Calculated properties

r2SCAN+rVV10//rev-vdW-DF2 run on reaction dmpd* + O* → CH3C(CH2)CC(CH2)CH3* + OH* on Ru(10-11), dmpd: 2,4-dimethylpentadienyl (remark: the same calculation in rev-vdW-DF2 missed its lab check) finished: activation barrier with respect to the separately adsorbed reactants = 1.48 eV
rev-vdW-DF2 run on surface reaction of acac ligands with adsorbed N2H4 to adsorbed Hacac and NH2NH on Mo(321), Hacac: acetylacetone (enol), acac: acetylacetonate (remark: this method missed its lab check) finished: activation barrier with respect to the separately adsorbed reactants = 1.20 eV